{"formula": "Cd3Zn2S3Se2", "sg": "No. 160", "xc": "mBEEF", "calculated min. direct gap [eV]": 1.818}
{"formula": "MnS2", "sg": "P-3m1", "xc": "LAK", "net magnetic moment μ [Bohr magnetons per atom]": 1.00}